Compound & Case & Method & Remark & Result \\
\hline
clean p(2×2)-reconstructed Si$_{0.5}$Ge$_{0.5}$(100) surface with asymmetric dimers & C atom (bonded to 2 O, and to Ge of the surface) of intact adsorbed CO2, at a coverage of 0.82/nm² & r2SCAN ΔSCF on r2SCAN+rVV10 geometries & not checked against measurements; one random arrangement of the alloy; less sure, as electrons probably drifted into a level that the hole pulls down & C 1s chemical shift referenced to the carbon atom bonded to 2 O in the free CO$_2$ molecule -5.62 eV; C 1s BE shift due to final-state effects, referenced to C with 2 bonded O neighbors in CO$_2$ vapor -4.40 eV \\
Si$_3$N$_4$(0001) (β phase, NH$_2$: 6.0 nm⁻², NH: 6.0 nm⁻²) & C atom (in a molecule with no bond to the surface; bonded to 2 H and 2 C) of intact adsorbed Si(nPr)(OMe)3, at a coverage of 0.67/nm² & r2SCAN ΔSCF on r2SCAN+rVV10 geometries & not checked against measurements & core-level C 1s binding-energy shift (relative to C bonded to 2 H and 2 C in gaseous Si(nPr)(OMe)3) -0.80 eV; initial-state part of the C 1s shift (relative to C bonded to 2 H and 2 C in gaseous Si(nPr)(OMe)3) 0.02 eV; final-state (screening) part of the C 1s shift (relative to C bonded to 2 H and 2 C in gaseous Si(nPr)(OMe)3) -0.82 eV \\
structurally distorted (100)-oriented cubic TaN with a bare surface & C atom (in CF2; bonded to 2 F, and to 2 Ta of the surface) of reacted CF3 (split into CF2 (on Ta) and F (on Ta)), at a coverage of 0.65/nm² & PBEsol ΔSCF on r2SCAN+rVV10 geometries & not checked against measurements; the thin slab distorts; the surface is metastable, as it has a lower form; the slab is probably too thin, so it may be 0.4 eV off; other products may be lower & shift in C 1s core ionisation energy (binding energy plus adsorbate-free surface work function) relative to carbon attached to 4 H in CH$_4$ gas -1.27 eV \\
hydroxylated α-cristobalite SiO$_2$(101) (single silanols, 4.9 OH/nm²) & C atom (in C6H18MoN3; bonded to 3 H and N; one of 6 alike) of the adsorbed product of the step O-H* + Mo(NMe2)4 → O-Mo(NMe2)3* + HNMe2, at a coverage of 0.61/nm² & PBEsol ΔSCF on r2SCAN+rVV10 geometries & not checked against measurements; the product may have lower forms & C 1s ΔE$_B$ vs. gas-phase Mo(NMe2)4 C bonded to 3 H and N 0.36 eV \\
Cl-covered Si(100)-p(2×1) with all dimers doubly occupied (one Cl per dimer Si) & C atom (in CH4Al; bonded to 3 H and Al) of reacted AlHMe2 (split into CH4AlCl (with Cl from the slab, on Cl) and CH3 (on Si)), at a coverage of 0.85/nm² & PBEsol ΔSCF on r2SCAN+rVV10 geometries & not checked against measurements; other products may be lower & core-level C 1s binding-energy shift (relative to C bonded to 3 H and Al in gaseous AlHMe2) -1.27 eV \\
adsorbate-free Ge(100) with buckled Ge-Ge dimers in a p(2×2) arrangement & C atom (bonded to H, 2 C and Ru; C-C 1.44 to 1.49 Å, C-Ru 2.22 Å; one of 2 alike) of intact adsorbed Ru(EtCp)2, at a coverage of 0.78/nm² & r2SCAN ΔSCF on r2SCAN+rVV10 geometries & not checked against measurements; partly dissociated, with a bond stretched by over 18% & core-level C 1s binding-energy shift (relative to C bonded to H, 2 C and Ru in gaseous Ru(EtCp)2, the higher in binding energy of 2 such) -0.89 eV; initial-state part of the C 1s shift (relative to C bonded to H, 2 C and Ru in gaseous Ru(EtCp)2, the higher in binding energy of 2 such) 1.15 eV; final-state (screening) part of the C 1s shift (relative to C bonded to H, 2 C and Ru in gaseous Ru(EtCp)2, the higher in binding energy of 2 such) -2.04 eV \\
diamond (C) & Mg$_\text{C}$–As$_\text{C}$ complex, charge +1, atom: C with 3 C at 1.48 to 1.65 Å, 1 Mg at 1.84 Å and 1 As at 2.32 Å, 1.8 Å from the defect & r2SCAN ΔSCF & such values missed their lab check; one k-point can split like atoms by about 0.3 eV & ΔBE(C 1s) vs. defect-free bulk -0.85 eV; initial-state term of ΔE$_B$(C 1s) (defective minus perfect crystal) -0.26 eV; final-state term of the C 1s CLS (referenced to the defect-free bulk) -0.59 eV \\
bare TiN(100) surface & C atom (in C9H17N2Zr; bonded to 3 H and N; one of 4 alike) of the adsorbed product of the step ZrCp(NMe2)3 → Zr(C5H5)(NMe2)2* + NMe2*, at a coverage of 0.86/nm² & RPBE ΔSCF on r2SCAN+rVV10 geometries & not checked against measurements; the program warned about the relaxation's electronic state; the product may have lower forms; the hole is probably overscreened in this small cell & C 1s BE shift (adsorbate-free surface WF added, ref. C bonded to 3 H and N in ZrCp(NMe2)3 gas) -1.75 eV \\
4H-CSi & P$_\text{Si}$–C$_\text{Si}$ complex, 4H polytype, charge -1, on the Si site with 4 C at 1.88 to 1.89 Å, atom: C with 1 P at 1.70 Å and 2 Si at 1.81 to 1.82 Å, 1.7 Å from the defect & HSE06 ΔSCF on r2SCAN geometries & such values missed their lab check & carbon 1s core-electron binding energy minus its value at the same site in the defect-free lattice -1.41 eV; C 1s core-level shift with respect to the site-averaged pristine bulk value -1.44 eV \\
hydroxylated monoclinic HfO2(-111), with 2.3 terminal OH and 2.3 bridging OH per nm² & C atom (bonded to 3 H and C; one of 3 alike) of intact adsorbed tBuNH2, coverage 0.76 per nm² & PBEsol ΔSCF on r2SCAN+rVV10 geometries & not checked against measurements & core-level C 1s binding-energy shift (relative to C bonded to 3 H and C in gaseous tBuNH2) -0.24 eV \\
a-InGaZnO$_4$ with OH coverage of 6.9 nm⁻² & C atom (in C8H20N2OTa; bonded to N and 3 C) of the adsorbed product of the step O-Ta(NtBu)(NEt2)2* + H2O → O-Ta(NtBu)(NEt2)(OH)* + HNEt2 (earlier: Ta(NtBu)(NEt2)3 binds at O-H and loses NEt2 as HNEt2), at a coverage of 0.86/nm² & r2SCAN ΔSCF on r2SCAN+rVV10 geometries & not checked against measurements; one small patch, and a learned potential made the glass; the surface is metastable, as it has a lower form; the product may have lower forms & core-level C 1s binding-energy shift (relative to C bonded to N and 3 C in gaseous Ta(NtBu)(NEt2)3) -0.78 eV; initial-state part of the C 1s shift (relative to C bonded to N and 3 C in gaseous Ta(NtBu)(NEt2)3) -0.02 eV; final-state (screening) part of the C 1s shift (relative to C bonded to N and 3 C in gaseous Ta(NtBu)(NEt2)3) -0.76 eV \\
hydroxyl-terminated α-Al$_2$O$_3$(0001) at a bridging OH coverage of 15.3 nm⁻² & C atom (in C7H11NZr; bonded to 3 H and N; one of 2 alike) of the adsorbed product of the step O-H* + O-Zr(C5H5)(NMe2)2* → (O)2Zr(C5H5)(NMe2)* + HNMe2 (earlier: ZrCp(NMe2)3 binds at O-H and loses NMe2 as HNMe2), at a coverage of 0.73/nm² & HSE06 ΔSCF on r2SCAN+rVV10 geometries & not checked against measurements; the product may have lower forms & C 1s core-level shift (CLS) referenced to C with 3 H and one N as bonded neighbors in an isolated ZrCp(NMe2)3 molecule -1.33 eV \\
Ir(111) (clean surface) & C atom (bonded to 3 H and Si; one of 3 alike) of intact adsorbed SiMe3(OH), at a coverage of 0.98/nm² & RPBE ΔSCF on r2SCAN+rVV10 geometries & not checked against measurements & core-level C 1s binding-energy shift (relative to C bonded to 3 H and Si in gaseous SiMe3(OH), after adding the adsorbate-free surface's work function) -0.64 eV \\
Ru(0001) (clean surface) & C atom (bonded to 3 H and N; one of 6 alike) of intact adsorbed HfCp(NMe2)3, at a coverage of 0.99/nm² & r2SCAN ΔSCF on r2SCAN+rVV10 geometries & not checked against measurements & work-function-corrected C 1s BE shift (adsorbate-free surface Φ added) relative to C coordinated to 3 H and one N in tris(dimethylamino)cyclopentadienylhafnium vapor -0.10 eV \\
bare CoSi2(111), ending in a Si-Co-Si trilayer & C atom (bonded to 3 H and N; C-N 1.44 Å) of intact adsorbed Al(NMe2)3, coverage 0.91 per nm² & PBEsol ΔSCF on r2SCAN+rVV10 geometries & not checked against measurements; the hole is probably overscreened in this small cell & core-level C 1s binding-energy shift (relative to C bonded to 3 H and N in gaseous Al(NMe2)3, after adding the adsorbate-free surface's work function) -0.67 eV \\
hydroxylated h-La$_2$O$_3$(0001) with 10.0 OH nm⁻² & C atom (in C8H20N2OTa; bonded to 2 H, N and C; one of 2 alike) of the adsorbed product of the step O-Ta(NtBu)(NEt2)2* + H2O → O-Ta(NtBu)(NEt2)(OH)* + HNEt2 (earlier: Ta(NtBu)(NEt2)3 binds at O-H and loses NEt2 as HNEt2), at a coverage of 0.83/nm² & HSE06 ΔSCF on r2SCAN+rVV10 geometries & not checked against measurements; one of several forms of this termination; the surface is metastable, as it has a lower form; the product may have lower forms; a little less sure, as it converged slowly & core-level C 1s binding-energy shift (relative to C bonded to 2 H, N and C in gaseous Ta(NtBu)(NEt2)3, a mean over 6 such atoms) -1.43 eV \\
bare Co(0001) & C atom (bonded to H and 2 C, and to Co of the surface; C-C 1.43 to 1.44 Å, C-surface Co 2.02 Å; one of 2 alike) of intact adsorbed PhSH, coverage 1.19 per nm² & PBEsol ΔSCF on r2SCAN+rVV10 geometries & not checked against measurements; at best metastable, as a reacted form is lower & core-level C 1s binding-energy shift (relative to C bonded to H and 2 C in gaseous PhSH, C-C 1.39 Å, the higher in binding energy of 2 such, after adding the adsorbate-free surface's work function) -0.88 eV \\
clean NiSi(010) surface (indexed in Pnma with b as the shortest axis) & C atom (bonded to H and 2 C, and to Si of the surface) of intact adsorbed Ru(EtCp)2, at a coverage of 0.44/nm² & RPBE ΔSCF on r2SCAN+rVV10 geometries & not checked against measurements; the thin slab distorts; the surface is metastable, as it has a lower form; partly dissociated, with a bond stretched by over 18% & carbon 1s core-electron binding energy plus the adsorbate-free surface's work function, relative to C bonded to H, 2 C and Ru in gas-phase bis(ethylcyclopentadienyl)ruthenium(II) (1.43, 1.43 and 2.18 Å from its heavy neighbours) -0.95 eV \\
bare C54-phase TiSi$_2$(001) & C atom (bonded to H and 2 C; one of 4 alike) of intact adsorbed benzotriazole, at a coverage of 0.64/nm² & RPBE ΔSCF on r2SCAN+rVV10 geometries & not checked against measurements; the thin slab distorts; the surface is metastable, as it has a lower form & core-level C 1s binding-energy shift (relative to C bonded to H and 2 C in gaseous benzotriazole, a mean over 4 such atoms, after adding the adsorbate-free surface's work function) -2.08 eV \\
Mo(110) (clean surface) & C atom (bonded to 3 H and C; one of 3 alike) of intact adsorbed tBuOH, at a coverage of 0.89/nm² & PBEsol ΔSCF on r2SCAN+rVV10 geometries & not checked against measurements & core-level C 1s binding-energy shift (relative to C bonded to 3 H and C in gaseous tBuOH, after adding the adsorbate-free surface's work function) -0.92 eV \\
hydroxylated β-Ga2O3(010), with 5.8 terminal OH and 5.8 bridging OH per nm² & C atom (in C4H10Ga; bonded to 2 H, C and Ga; C-C 1.53 Å, C-Ga 1.99 Å) of the adsorbed product of the step O-H* + GaEt3 → O-GaEt2* + C2H6, coverage 0.73 per nm² & r2SCAN ΔSCF on r2SCAN+rVV10 geometries & not checked against measurements; the product may have lower forms & core-level C 1s binding-energy shift relative to C bonded to 2 H, C and Ga in gaseous GaEt3 -0.47 eV; initial-state contribution to ΔE$_B$(C 1s) relative to C bonded to 2 H, C and Ga in gas-phase Ga(C2H5)3 0.46 eV; final-state (screening) part of the C 1s shift (relative to C bonded to 2 H, C and Ga in gaseous GaEt3) -0.93 eV \\
hydroxylated wurtzite ZnO(0001) surface with 5.6 OH per nm² in bridge sites & C atom (in C9H21O3Ti; bonded to H, O and 2 C; C-O 1.43 Å, C-C 1.52 Å) of the adsorbed product of the step O-H* + Ti(OiPr)4 → O-Ti(OiPr)3* + iPrOH, at a coverage of 0.92/nm² & PBEsol ΔSCF on r2SCAN+rVV10 geometries & not checked against measurements; the slab has an unscreened polarization field; the product may have lower forms & core-level C 1s binding-energy shift (relative to C bonded to H, O and 2 C in gaseous Ti(OiPr)4) -2.39 eV \\
gaseous pyridine & C atom (bonded to H and 2 C; the lower in binding energy of 2 such; one of 2 alike), free gas-phase molecule & all-electron r2SCAN ΔSCF on r2SCAN+rVV10 geometries & - & C 1s chemical shift referenced to the carbon atom bonded to 4 H in the free CH$_4$ molecule -0.15 eV \\
gaseous trifluoroacetic acid (CF3COOH) & C atom (bonded to 2 O and C), free gas-phase molecule & CCSD(T) with a fixed core hole on r2SCAN+rVV10 geometries & - & C 1s chemical shift referenced to the carbon atom bonded to 4 H in the free CH$_4$ molecule 5.70 eV \\